DFT results

formula  symmetry  system  method  result
Mg2ScPd2  C2/m, No. 12  uniaxially strained by +1.6% along [001]  PET-OMAD-S (machine-learned potential)  E_strain 0.186 meV atom⁻¹; stress along the uniaxial loading direction (positive for tension) 0.122 GPa
orthorhombic CsPbBr3  Pnma, No. 62  uniaxially strained by +0.8% along [010]  r2SCAN  E_strain 0.144 meV atom⁻¹; stress along the uniaxial loading direction (positive for tension) 0.149 GPa
Zn3Se2Te  Imm2, No. 44  -3% (001) biaxial strain  SevenNet-l3i5+D3(BJ) (machine-learned potential)  E_strain 7.339 meV atom⁻¹; average of the two in-plane principal stresses (tension taken as positive) -1.678 GPa
ordered In0.25Al0.75N  P3m1, No. 156  uniaxially strained by +1% along [0001]  PET-MAD-S 1.6 (machine-learned potential)  E_strain 1.156 meV atom⁻¹; stress along the uniaxial loading direction (positive for tension) 3.177 GPa
CsAlS2  C2/c, No. 15  uniaxially strained by +1.6% along [010]  MACE-MPA-0 (machine-learned potential)  E_strain 0.382 meV atom⁻¹; stress along the uniaxial loading direction (positive for tension) 0.237 GPa
Cs2HfBr5I  I4mm, No. 107  uniaxial ε_[110] = +2%, ε⊥ = 0  PET-OMat-S (machine-learned potential)  E_strain 0.579 meV atom⁻¹; stress along the uniaxial loading direction (positive for tension) 0.219 GPa
AlSb  F-43m, No. 216  uniaxially strained by -2% along [111]  PBEsol  E_strain 3.358 meV atom⁻¹; stress along the uniaxial loading direction (positive for tension) -1.800 GPa
NaCuC2  P4/mmm, No. 123  uniaxially strained by -1% along [100]  rev-vdW-DF2  E_strain 0.288 meV atom⁻¹; stress along the uniaxial loading direction (positive for tension) -0.417 GPa
In4AsPSb2  Cm, No. 8  strained +2.4% in shear between [010] and [100]  PBEsol  E_strain 1.001 meV atom⁻¹; shear stress 0.440 GPa
Na3H2At  I4/mmm, No. 139  +2% (001) biaxial strain, out-of-plane dimension fixed  r2SCAN  E_strain 2.909 meV atom⁻¹; average of the two in-plane principal stresses (tension taken as positive) 1.040 GPa
CaLaNi2Si4  Amm2, No. 38  +2% (100) biaxial strain  SevenNet-l3i5 (machine-learned potential)  E_strain 6.474 meV atom⁻¹; average of the two in-plane principal stresses (tension taken as positive) 2.844 GPa
IrPdO4  Cmmm  +2.25% biaxial strain in the (001) plane, other dimensions held  SevenNet-0 (machine-learned potential)  E_strain 12.27 meV atom⁻¹; average of the two in-plane principal stresses (tension taken as positive) 7.371 GPa
ScGaAl2N4  Pmm2, No. 25  +1% (001) biaxial strain  PET-OMAD-S (machine-learned potential)  E_strain 1.383 meV atom⁻¹; average of the two in-plane principal stresses (tension taken as positive) 1.875 GPa
In4Al2AsSb5  P3m1, No. 156  -2% (0001) biaxial strain  r2SCAN+D3(BJ)  E_strain 8.825 meV atom⁻¹; average of the two in-plane principal stresses (tension taken as positive) -2.304 GPa
wurtzite InN  P63mc  +3% uniaxial strain along [1-100]  MS2  E_strain 6.756 meV atom⁻¹; stress along the uniaxial loading direction (positive for tension) 4.758 GPa
zinc-blende CdSe  -  +3% (111) biaxial strain, out-of-plane dimension fixed  WC  E_strain 18.41 meV atom⁻¹; average of the two in-plane principal stresses (tension taken as positive) 3.231 GPa
AgZnAsO4  I-4  +1.5% biaxial strain in the (001) plane, other dimensions held  r2SCAN  E_strain 2.869 meV atom⁻¹; average of the two in-plane principal stresses (tension taken as positive) 2.042 GPa
MgY3C  Pm-3m, No. 221  uniaxially strained by +1% along [110]  SevenNet-0 (machine-learned potential)  E_strain 0.536 meV atom⁻¹; stress along the uniaxial loading direction (positive for tension) 0.693 GPa
MgHg3S2Te2  Pm  +1.6% biaxial strain in the (001) plane, other dimensions held  r2SCAN  E_strain 4.618 meV atom⁻¹; average of the two in-plane principal stresses (tension taken as positive) 1.490 GPa
Cs3F2Br  P-3m1, No. 164  -1.5% (10-10) biaxial strain  r2SCAN  E_strain 1.275 meV atom⁻¹; average of the two in-plane principal stresses (tension taken as positive) -0.420 GPa
TeS2  R-3m, No. 166  -2% (0001) biaxial strain  vdW-DF3-opt2  E_strain 6.889 meV atom⁻¹; average of the two in-plane principal stresses (tension taken as positive) -2.286 GPa
CaPtPb2O6  Cmmm  +3% uniaxial strain along [100]  HSE06  E_strain 7.450 meV atom⁻¹; stress along the uniaxial loading direction (positive for tension) 5.773 GPa
Pb5S2Se2Te  R3m, No. 160  uniaxially strained by -2% along [0001]  r2SCAN  E_strain 1.763 meV atom⁻¹; stress along the uniaxial loading direction (positive for tension) -0.941 GPa
ordered HgSe0.75Te0.25  R3m, No. 160  +1.2% (11-20) biaxial strain  r2SCAN  E_strain 1.853 meV atom⁻¹; average of the two in-plane principal stresses (tension taken as positive) 0.807 GPa